First-principles data

Calculations on a surface O atom (bonded to 3 Cu, and to Ga of the adsorbate; 0.4 Å below the adsorbate-free surface's top heavy atom) beside reacted GaEt3 (split into C4H10Ga (on O) and C2H5CuO (with CuO from the slab, with no bond to the surface)) on pristine Cu2O(111) (coverage 0.81 × 10¹⁴ cm⁻²) with r2SCAN+rVV10 (remark: another termination may be more stable; the surface is metastable, as it has a lower form; includes a rearrangement of the slab; other products may be lower) yield a shortest O–Cu bond length of 1.83 Å, a longest O–Cu bond length of 1.88 Å and a substrate–adsorbate bond distance d(O–Ga) of 1.98 Å.